Calculated properties

Within RPBE + transition-state theory with r²SCAN vibrations, ScSi (scandium silicide) (Cmcm) (0.2 at.% excess Sc) (remark: the same calculation in r2SCAN missed its lab check on diffusion in compounds; a lower path may exist) is found to have a diffusion activation energy Q of Sc along [010] for net transport, not tracer diffusion, at 300 °C of 3.46 eV, a log10 of the mass-transport (non-tracer) diffusion coefficient of Sc along the b axis in cm²/s at 100 °C of -48.8, a log10 of the mass-transport (non-tracer) diffusion coefficient of Sc along the b axis in cm²/s at 300 °C of -32.4 and a log10 of the mass-transport (non-tracer) diffusion coefficient of Sc along the b axis in cm²/s at 400 °C of -27.9.
Within r²SCAN + transition-state theory with r²SCAN vibrations, intermetallic Al$_3$Sc (Pm$\bar{3}$m) (0.2 at.% excess Al) (remark: this method missed its lab check on diffusion in compounds; a lower path may exist) is found to have a local Arrhenius slope at 300 °C, as an activation energy, of the net-transport (not tracer) diffusivity of Sc of 3.60 eV, a log₁₀ of the Sc diffusivity for net mass transport (not the tracer diffusivity) in cm²/s at 100 °C of -49.8, a log₁₀ of the Sc diffusivity for net mass transport (not the tracer diffusivity) in cm²/s at 300 °C of -32.8, a log₁₀ of the Sc diffusivity for net mass transport (not the tracer diffusivity) in cm²/s at 400 °C of -28.1, a D$_0$ of Sc for net transport (not tracer diffusion) of 0.07 cm²/s and a diffusion activation volume of Sc, net mass transport rather than tracer of 1.47 atomic volumes.